r2SCAN gives the (301) facet of Pt8Sb in I4/mmm, No. 139 a surface energy of 1.4 J/m2. r2SCAN gives the (331) surface of NaSrPd6Si in F-43m a surface energy of 1.3 J/m2. r2SCAN+U gives the (103) surface of Ni2ThO4 in P4/nmm a surface energy of 1.1 J/m2. r2SCAN gives the (102) surface of La2WO6 in I41/acd a surface energy of 0.8 J/m2. r2SCAN+rVV10 predicts that the (110) surface of ZrPtSn in F-43m has a surface energy of 2.1 J/m2. r2SCAN predicts that the (01-13) facet of Cu3Be5Fe2O5 in P3m1, No. 156 has a surface energy of 1.5 J/m2. r2SCAN+rVV10 gives the (110) facet of Sr2BeSb2 in I-42d, No. 122 a surface energy of 0.7 J/m2. r2SCAN gives the (105) facet of V5W3Re10Al2 in I4/mmm, No. 139 a surface energy of 3.8 J/m2.